Calculated properties

r²SCAN run on tetragonal GeO2, Ge-site Cr, spin magnetic moments of 1 and 2 μB in charge states +1 and 0, respectively (remark: one charge would lose its carrier to a band; such values missed their lab check) finished: effective mode energy in charge state +1, one-dimensional +1/0 configuration coordinate = 64 meV, reorganization energy in charge state 0, from the optimized geometry of charge state +1 = 0.69 eV, electron–phonon coupling strength (Huang–Rhys factor) in charge state 0, from the geometry of charge state +1 = 9.0, effective mode energy in charge state 0, one-dimensional +1/0 configuration coordinate = 67 meV, emission bandwidth at 0 K for electron capture by a center of charge +1 = 0.55 eV
r2SCAN+rVV10 run on α-cristobalite SiO2(101) with a single-silanol density of 4.9 nm⁻², reaction O-H* + SiI4 → O-SiI3* + HI (first ligand exchange), cell area 1.63 nm² (remark: this method missed its lab check on barriers) finished: E_a (from the adsorbed state) = 1.09 eV, energy of the activated complex with the isolated reactants taken as zero = 0.46 eV, ΔE‡_rev (adsorbed products → TS) = 1.35 eV, effective barrier with desorption included (largest climb from any state to a later one along the reaction path) = 1.09 eV
HSE06 run on amorphous HfO2 on an amorphous Al2O3 substrate, Al atom (bonded to 5 O at 1.71 to 2.08 Å; 3.2 Å from the defect's centre; 0.8 Å into the amorphous Al2O3 from the interface) at an O vacancy (charge +2; 0.1 Å into the amorphous Al2O3 from the interface) in a stack (remark: one small model of the interface; includes a wider rearrangement of the stack; atoms move off their sites; a lower structure may be missing) finished: q_IAO(Al) in the ground state = 1.27 e
r²SCAN run on monoclinic ZrO2, complex of Zr-site Ge and Zr-site Nb, defect charge of +1 finished: O Bader charge (mean of 2 atoms, 3.0 Å from defect centre) = -1.28 e, Zr Bader charge (mean of 2 atoms, 3.1 Å from defect centre) = 2.67 e, Bader charge of one O atom 3.1 Å from the defect center = -1.30 e, Bader charge of one O atom 3.2 Å from the defect center = -1.32 e, O Bader charge (mean of 2 atoms, 3.8 Å from defect centre) = -1.32 e, Bader charge of one Zr atom 4.4 Å from the defect center = 2.67 e
DD-PBE0 on HSE06 geometries run on 4H-SiC (space group P63mc), P on C's site next to P on Si's site, 4H polytype, charge +1, spin 1/2, on the hexagonal site of C and the quasi-cubic site of Si, about Cs symmetry, nucleus: P with 3 Si at 2.15 to 2.17 Å and 1 P at 2.20 Å, part of the defect, 2.2 Å from the atom with the most spin (remark: this charge is never the stable one) finished: site spin magnetisation (Voronoi-cell integration) = 0.082 electrons
ωB97M-V//ωB97X-D3(BJ) run on gas-phase dissociative ionization e⁻ + LaCl3(NMe3) → LaCl2(NMe3)⁺ + Cl + 2 e⁻ (remark: not checked against measurements) finished: thermochemical threshold at 0 K = 10.63 eV
r2SCAN molecular dynamics run on dimerized Si(100) (2×1) with a single F chemisorbed on every dimer atom, one impact of a neutral 75 eV Ar atom, impinging normally, impact parameters 1.31 Å (Si, 2.5 Å below the top) and 0.63 Å (Si, 3.9 Å below the top), slab 0 K, depth below the host's uppermost atom, negative if above (remark: the slab is thin for this impact; one trajectory, not a mean) finished: depth of the projectile at t = 550.6 fs = 3.49 Å
HSE06 run on InAl3As4 (space group #215), C at an interstitial site, ordered phase of the alloy (remark: a charge may not be stable; a lower state may be missing; this method missed its lab check) finished: minimum stable charge q_min = -2 e
PBEsol run on O/Ir(111) at θ = 1/4 ML, fcc hollow sites, (2×2), band of the bend of CH bonded to two C and Pt (the 5th highest in wavenumber of 6 such; one mode per cell) at the reacting site after the step Pt(MeCp)Me3 → C9H15Pt* + H* (Pt(MeCp)Me3 dissociates at a C-H bond of the ring's methyl), 1.0 nm² surface cell (remark: such values missed their lab check in r2SCAN+rVV10; the product may have lower forms) finished: harmonic vibrational wavenumber ν̃ = 892 cm-1
HSE06 on r2SCAN geometries run on Ge:V (Fd-3m, 3.12 at.% substitutional, N_V = 1.4×10²¹ cm⁻³), neutral dopants arranged periodically, fixed undoped r2SCAN cell, without spin-orbit interaction, E_c evaluated at L (remark: this method missed its lab check) finished: increase in the optical gap ΔE_g,opt (undoped host, equal hole density in jellium) = 0.847 eV, hole effective mass from the plasma frequency (undoped host in jellium, same p) = 0.317 m_e, ħω_p (unscreened, undoped host with jellium background, equal hole density) = 2.44 eV
rev-vdW-DF2 run on reaction HfCpCl2* → HfCpCl* + Cl* on Si-terminated HfSi(210) (axes b < c < a) (remark: this method missed its lab check) finished: activation energy (E_a) relative to the adsorbed reactant state = 0.61 eV
r2SCAN ΔSCF run on GaAs, complex of Ga-site Si and Ga-site Zn, charge 0, atom: As with 1 Si at 2.37 Å, 2 Ga at 2.47 Å and 1 Zn at 2.48 Å, 2.4 Å from the defect (remark: such values missed their lab check; one k-point can split like atoms by about 0.3 eV) finished: E_B(As 3d) − E_B(As 3d, perfect crystal) = 0.10 eV, initial-state term of ΔE_B(As 3d) (defective minus perfect crystal) = 0.06 eV, final-state contribution to the As 3d core-level shift relative to the perfect crystal = 0.04 eV